DFT results

We ran DFT (r2SCAN) on a Zn atom (bonded to 5 O; 3.89 Å from the defect) at an O vacancy (charge 0; the missing O was bonded to 2 In, 1 Ga and 1 Zn; nearest metals Zn at 1.5 Å, Ga at 1.6 Å, In at 2.3 Å, In at 2.6 Å and Zn at 3.8 Å) in low-density amorphous InGaZnO4 (5.53 g/cm³) (remark: not checked against measurements; a learned potential made the glass; with the core hole its sign may differ) and found that its initial-state zinc 1s core-electron binding energy minus its mean value in the film without defects is -0.46 eV and its Zn 1s binding energy shift in the initial-state approximation, relative to the same atom without the defect is 0.00 eV.